[r²SCAN] alpha-gallium nitride, substitutional Mg impurity at the Ga site complexed with a Ga-site vacancy (remark: Mg_Ga–v_Ga can rearrange into a lower defect): transition level above valence band (-1/-2) = 1.25 eV, transition level above valence band (-2/-3) = 1.69 eV
[r²SCAN+rVV10] (100) cubic ordered AlSb0.75As0.25 surface [P-43m, no. 215], a half-occupied layer of Sb termination above 2 Al: surface energy = 1.0 J/m²
[r²SCAN] monoclinic Sc6P3Se2S [C2/m, no. 12], neutral S-site vacancy, sulfur chemical potential at its upper limit: unrelaxed formation energy = 4.71 eV, change of net moment = 0.0 μB
[r²SCAN] Zn0.75Cu0.25O [P63mc, no. 186], configurationally random alloy: mean sizes of spin moments in atomic spheres (Cu) = 0.63 μB, mean sizes of spin moments in atomic spheres (O) = 0.08 μB
[r²SCAN+rVV10 with HSE06 band edges] trigonal Mg2Na14Te9 [P-3, no. 147], Na-site vacancy, Wyckoff site 2c, atomic coordinates 0, 0, 0.25 (remark: further charges may be stable): zero phonon line (electron capture at charge 0) = 2.08 eV, relaxation energy (electron capture at charge 0) = 0.51 eV, mean phonon energy (electron capture at charge 0) = 20 meV, lower bound on the Huang Rhys factor (electron capture at charge 0) = 25.6, classical barrier to nonradiative capture (electron capture at charge 0) = 1.20 eV, emission peak if radiative (electron capture at charge 0) = 1.57 eV
[HSE06] orthorhombic HfO2 (hafnium oxide) [Pca21, no. 29], substitutional Al impurity at the Hf site complexed with a substitutional Al impurity at the Hf site (remark: shallow levels aren't counted): lowest stable charge = -2 e
[r²SCAN] orthorhombic MnSiN2 (manganese silicon nitride) [Pna21, no. 33]: energy above hull = 7 meV/atom, cohesive energy = 5.41 eV/atom, density = 4.31 g/cm³; vs lab value: density 4.22 g/cm³ (β-NaFeO2 type, directly measured, not X-ray)
[r²SCAN] (103) tetragonal Co2CeGe2 surface [I4/mmm, no. 139], Co termination above Ge: outer atoms move out from slab middle (Co) = -1.03 Å
[r²SCAN+rVV10 with HSE06 band edges] trigonal AlSiSe3 [P-31m, no. 162], substitutional S impurity at the Se site: emission width at 300 K (hole capture at charge -2) = 0.40 eV
[r²SCAN] triclinic ordered Hf0.5Zr0.5O2 [P-1, no. 2], self-localized hole: trapping energy = 0.35 eV, level above valence band = 1.11 eV, distortion energy = 0.76 eV
[r²SCAN+rVV10] (101) triclinic Pb2HF10P surface [P-1, no. 2], Pb termination above F: outer atoms move out from slab middle (Pb) = -0.25 Å
[PBE0] m-zirconia, substitutional C impurity at the O site complexed with a substitutional F impurity at the O site: binding energy (positive if they attract) (C_O(-2) + F_O(+1) → C_O–F_O(-1)) = 0.62 eV
[PBE0] cubic calcium fluoride, substitutional La impurity at the Ca site complexed with a substitutional O impurity at the F site (remark: the host may rearrange around La_Ca–O_F(-2)): transition level above valence band (0/-2) = 9.67 eV
[r²SCAN] (102) tetragonal Ti2La3O7 surface [I4/mmm, no. 139], TiO2 termination above La: moment within spheres of topmost atoms (Ti) = 0.05 μB
[r²SCAN] (100) tetragonal Y2SiSe surface [I41/amd, no. 141], Y2SiSe termination above Y2SiSe: outer atoms move out from slab middle (Y) = -0.12 Å, outer atoms move out from slab middle (Si) = 0.04 Å, outer atoms move out from slab middle (Se) = 0.13 Å
[r²SCAN+rVV10 with HSE06 band edges] Cs2LiScCl6 [R-3m], O on Cl's site, site 18h at 0.16 0.84 0.04: transition level above valence band (+1/0) = 1.48 eV, transition level below conduction band (+1/0) = 3.93 eV, transition level above valence band (0/-1) = 1.58 eV, transition level below conduction band (0/-1) = 3.83 eV